{"formula": "reaction MoO2Cl2(g) + 5/3 BH3(g) → Mo(s) + 2/3 BCl3(g) + BH2OH(g) + H2O(g)", "xc": "CCSD(T) with measured sublimation enthalpies", "reaction enthalpy at 298 K [eV]": -3.57}
{"formula": "the reaction Ni(EtCp)2(g) + 7 N2H4(g) → Ni(s) + 14 HCN(g) + 16 H2(g)", "xc": "ωB97M-V with measured sublimation enthalpies", "remark": "this method missed its lab check", "reaction enthalpy at 298 K [eV]": 11.88}
{"formula": "reaction Pt(CH2CHCH2)2(g) + 2 CH3CH2I(g) + H2(g) → Pt(s) + 5 C2H4(g) + 2 HI(g)", "xc": "CCSD(T) with measured sublimation enthalpies", "reaction enthalpy at 298 K [eV]": 1.10}
{"formula": "reaction Cu(P(CH3)3)Cp(g) + 7/20 H2O(g) → Cu(s) + 19/20 CpH(g) + P(CH3)3(g) + 1/10 CO2(g) + 3/20 CO(g)", "xc": "CCSD(T) with measured sublimation enthalpies", "reaction enthalpy at 298 K [eV]": 0.49}
{"formula": "reaction 1/2 [ScBr3]2(g) + 4 SiH4(g) → ScSi(s) + 3 SiH3Br(g) + 7/2 H2(g)", "xc": "ωB97M(2) with measured sublimation enthalpies and rev-vdW-DF2's formation energy of the solid", "remark": "the same calculation in ωB97M-V missed its lab check", "reaction enthalpy at 298 K [eV]": 1.16}
{"formula": "reaction Ir(acac)3(g) + 3/4 CH3OH(g) → Ir(s) + 3 Hacac(g) + 3/4 CO(g)", "case": "Hacac: acetylacetone (enol), acac: acetylacetonate", "xc": "ωB97M-V with measured sublimation enthalpies", "remark": "this method missed its lab check", "reaction enthalpy at 298 K [eV]": -0.30}
{"formula": "reaction Ni(CH2CHCH2)Cp(g) + 2 Al(CH3)3(g) → NiAl(s) + 1/8 Al(CH3)2Cp(g) + 7/8 Al(CH2CHCH2)(CH3)2(g) + CpH(g) + 15/8 C2H4(g) + 7/4 H2(g)", "xc": "ωB97M(2) with measured sublimation enthalpies and rev-vdW-DF2's formation energy of the solid", "remark": "the same calculation in ωB97M-V missed its lab check", "reaction enthalpy at 298 K [eV]": 1.63}
{"formula": "conversion of W(C6H6)2(g) + 2 SiCl4(g) + 4 H2(g) into WSi2(s) + 2 C6H6(g) + 8 HCl(g)", "xc": "CCSD(T) with measured sublimation enthalpies and rev-vdW-DF2's formation energy of the solid", "reaction enthalpy at 298 K [eV]": 2.51}
{"formula": "reaction 5 MoH2Cp2(g) + 3 SiHCl3(g) + 3 H2(g) → Mo5Si3(s) + 10 CpH(g) + 9 HCl(g)", "xc": "CCSD(T) with measured sublimation enthalpies and rev-vdW-DF2's formation energy of the solid", "reaction enthalpy at 298 K [eV]": 3.00}
{"formula": "reaction Co(acac)2(g) + 2 SiH3N(CH3)2(g) → CoSi2(s) + 2 HN(CH3)2(g) + 2 CH3CCH(g) + 2 HCHO(g) + 2 CO(g) + 3 H2(g)", "case": "acac: acetylacetonate", "xc": "ωB97M-V with measured sublimation enthalpies and rev-vdW-DF2's formation energy of the solid", "remark": "this method missed its lab check", "reaction enthalpy at 298 K [eV]": 6.30}
{"formula": "gas-to-solid reaction forming one W(s) from WF6(g) and 3/2 CH3OH(g), with 3/2 CO(g) and 6 HF(g) as by-products", "xc": "ωB97M-V with measured sublimation enthalpies", "remark": "this method missed its lab check", "reaction enthalpy at 298 K [eV]": 3.33}
{"formula": "reaction Rh(hfac)(CO)2(g) + 10 H2O(g) → Rh(s) + 7 CO2(g) + 15/2 H2(g) + 6 HF(g)", "case": "hfac: hexafluoroacetylacetonate", "xc": "CCSD(T) with measured sublimation enthalpies", "reaction enthalpy at 298 K [eV]": -0.80}
{"formula": "the reaction 2 Ni(iPr-dad)2(g) + 3 Al(CH3CH(CH2)CH3)3(g) → Ni2Al3(s) + 9 CH3C(CH2)CH3(g) + 8 CH3CCH(g) + 8 HCN(g) + 33/2 H2(g)", "case": "iPr-dad: 1,4-diisopropyl-1,4-diazabutadiene", "xc": "ωB97M(2) with measured sublimation enthalpies and rev-vdW-DF2's formation energy of the solid", "remark": "the same calculation in ωB97M-V missed its lab check", "reaction enthalpy at 298 K [eV]": 30.21}
{"formula": "reaction Ru(dmbd)(CO)3(g) + 12 H2O(g) → Ru(s) + 6 CO2(g) + 3 CO(g) + 17 H2(g)", "case": "dmbd: 2,3-dimethylbutadiene", "xc": "ωB97M-V with measured sublimation enthalpies", "remark": "this method missed its lab check", "reaction enthalpy at 298 K [eV]": 6.90}
{"formula": "reaction Ti(C6H6)2(g) + 2 SiHCl3(g) → TiSi(s) + 2 C6H6(g) + SiCl4(g) + 2 HCl(g)", "xc": "ωB97M(2) with measured sublimation enthalpies and rev-vdW-DF2's formation energy of the solid", "remark": "the same calculation in ωB97M-V missed its lab check", "reaction enthalpy at 298 K [eV]": -0.12}
{"formula": "reaction Ru(acac)2(CO)2(g) + AlCl3(g) + 7/2 H2(g) → RuAl(s) + CH3CCC(CH3)O(g) + CH3CHO(g) + CH3CCH(g) + 2 CO(g) + 3 HCl(g) + 2 H2O(g)", "case": "acac: acetylacetonate", "xc": "ωB97M(2) with measured sublimation enthalpies and rev-vdW-DF2's formation energy of the solid", "remark": "the same calculation in ωB97M-V missed its lab check", "reaction enthalpy at 298 K [eV]": 6.83}
{"formula": "the reaction Co(tmeda)Cl2(g) + 3 Al(CH3)3(g) → CoAl(s) + 2 AlCl(g) + 13/2 C2H4(g) + 2 HCN(g) + 15/2 H2(g)", "case": "tmeda: tetramethylethylenediamine", "xc": "ωB97M-V with measured sublimation enthalpies and rev-vdW-DF2's formation energy of the solid", "remark": "this method missed its lab check", "reaction enthalpy at 298 K [eV]": 9.92}
{"formula": "the reaction 2 Ni(Me-amd)2(g) + SiH3CH3(g) → Ni2Si(s) + 4 CH3NC(CH3)NCH2(g) + 7/2 H2(g) + CH3(g)", "case": "Me-amd: N,N'-dimethylacetamidinate", "xc": "CCSD(T) with measured sublimation enthalpies and rev-vdW-DF2's formation energy of the solid", "reaction enthalpy at 298 K [eV]": 3.87}
{"formula": "reaction 13 Al(CH3CH(CH2)CH3)3(g) + 9 Cu(P(CH3)3)Cp(g) → Cu9Al4(s) + 9 Al(CH3CH(CH2)CH3)2Cp(g) + 21 CH3C(CH2)CH3(g) + 9 P(CH3)3(g) + 21/2 H2(g)", "xc": "ωB97M(2) with measured sublimation enthalpies and rev-vdW-DF2's formation energy of the solid", "remark": "the same calculation in ωB97M-V missed its lab check", "reaction enthalpy at 298 K [eV]": 10.99}
{"formula": "5 Ti(CH3)Cl3 (g) + 24 SiH2Cl2 (g) → Ti5Si3 (s) + 21 SiHCl3 (g) + 11 H2 (g) + 5 CH4 (g)", "xc": "ωB97M-V with measured sublimation enthalpies and rev-vdW-DF2's formation energy of the solid", "remark": "this method missed its lab check", "reaction enthalpy at 298 K [eV]": -9.12}
{"formula": "reaction Cu(P(CH3)3)(acac)(g) + 3 Al(CH3)3(g) → CuAl2(s) + Al(acac)(CH3)2(g) + P(CH3)3(g) + 7 CH3(g)", "case": "acac: acetylacetonate", "xc": "ωB97M(2) with measured sublimation enthalpies and rev-vdW-DF2's formation energy of the solid", "remark": "the same calculation in ωB97M-V missed its lab check", "reaction enthalpy at 298 K [eV]": 9.82}
{"formula": "reaction TaH3Cp2(g) + 6 SiH2I2(g) → TaSi2(s) + cyclo[CH(SiH3)CHCHCHCH](g) + 3 SiI4(g) + 5/3 CH3CCH(g) + 31/6 H2(g)", "xc": "ωB97M-V with measured sublimation enthalpies and rev-vdW-DF2's formation energy of the solid", "remark": "this method missed its lab check", "reaction enthalpy at 298 K [eV]": 1.37}
{"formula": "reaction 2 MoOCl4(g) + 21/2 SiH2Cl2(g) → MoSi2(s) + MoO2Cl2(g) + 3/2 SiCl4(g) + 7 SiHCl3(g) + 7 H2(g)", "xc": "ωB97M(2) with measured sublimation enthalpies and rev-vdW-DF2's formation energy of the solid", "remark": "the same calculation in ωB97M-V missed its lab check", "reaction enthalpy at 298 K [eV]": -7.39}
{"formula": "the reaction ScCp2Cl(g) + 5 Al(CH3)3(g) + 1/2 H2(g) → Al3Sc(s) + AlCp(g) + AlCl(g) + CpH(g) + 15 CH3(g)", "xc": "CCSD(T) with measured sublimation enthalpies and rev-vdW-DF2's formation energy of the solid", "reaction enthalpy at 298 K [eV]": 29.28}
{"formula": "reaction Ti(N(CH3)2)2Cl2(g) + 8 SiH2I2(g) → TiSi2(s) + 4 SiI4(g) + 2 CH3NCH2(g) + 2 SiH3Cl(g) + 6 H2(g)", "xc": "ωB97M(2) with measured sublimation enthalpies and rev-vdW-DF2's formation energy of the solid", "remark": "the same calculation in ωB97M-V missed its lab check", "reaction enthalpy at 298 K [eV]": 2.02}
{"formula": "the reaction Ni(CH2CHCH2)2(g) + 11 AlH(CH3)2(g) → NiAl3(s) + 2 Al(CH2CHCH2)(CH3)2(g) + 6 Al(CH3)3(g) + 11/2 H2(g)", "xc": "CCSD(T) with measured sublimation enthalpies and rev-vdW-DF2's formation energy of the solid", "reaction enthalpy at 298 K [eV]": -6.95}
{"formula": "the reaction Co(Me-amd)2(g) + 7/4 SiH(CH3)3(g) → Co(s) + 7/4 Si(CH3)3(N(C(CH3)(NCH3))(CH3))(g) + 1/4 N2(g) + CH4(g)", "case": "Me-amd: N,N'-dimethylacetamidinate", "xc": "ωB97M(2) with measured sublimation enthalpies", "remark": "the same calculation in ωB97M-V missed its lab check", "reaction enthalpy at 298 K [eV]": -2.71}
{"formula": "reaction Ti(CH3)2Cp2(g) + 5 Al(CH3)3(g) + 17/2 H2(g) → Al3Ti(s) + 2 AlCp(g) + 17 CH4(g)", "xc": "ωB97M(2) with measured sublimation enthalpies and rev-vdW-DF2's formation energy of the solid", "remark": "the same calculation in ωB97M-V missed its lab check", "reaction enthalpy at 298 K [eV]": -8.47}
{"formula": "reaction Co(iPr-amd)2(g) + 2 SiHCl3(g) → CoSi(s) + 2 CH3CH(CH3)NC(CH3)NC(CH3)CH3(g) + SiCl4(g) + H2(g) + 2 HCl(g)", "case": "iPr-amd: N,N'-diisopropylacetamidinate", "xc": "ωB97M-V with measured sublimation enthalpies and rev-vdW-DF2's formation energy of the solid", "remark": "this method missed its lab check", "reaction enthalpy at 298 K [eV]": 1.27}